With r2SCAN+rVV10, we obtain for the (10-11) Zn2MgP2 surface in No. 164 a surface energy of 0.72 J/m2. Calculations on the (100) surface of Cd2ZnSe2S in Cmc21 with r2SCAN+rVV10 yield a surface energy of 0.48 J/m2. Calculations on the (110) Ti15ThSr8Ba8O48 surface in No. 44 with r²SCAN yield a surface energy of 0.99 J/m2. With r²SCAN, we obtain for the (10-11) surface of NiAuBi2 in P-3m1 (no spin) a surface energy of 0.68 J/m2. With r²SCAN, we obtain for the (331) pyrochlore Mn2Lu2O7 surface (remark: may be polar) a surface energy of 1.65 J/m2. With r²SCAN, we obtain for the (013) W8ScCu4Bi3O32 surface in No. 2 (remark: perhaps lowered by a distortion) a surface energy of 0.44 J/m2. With PBEsol, we obtain for the (10-13) InY3 surface in No. 194 a surface energy of 1.16 J/m2. With r²SCAN, we obtain for the (31-1) Cr2Ti2C3 surface in No. 12 a surface energy of 1.87 J/m2. With r²SCAN, we obtain for the (10-11) Al2LaSi2 surface in No. 164 a surface energy of 0.79 J/m2. With r²SCAN, we obtain for the (001) Zr2HfN4 surface in No. 63 a surface energy of 1.30 J/m2. Calculations on the (131) Cr2MoC surface in No. 63 (no spin) with r²SCAN yield a surface energy of 3.13 J/m2. With r²SCAN, we obtain for the (133) La3Ge5 surface in No. 43 a surface energy of 0.79 J/m2.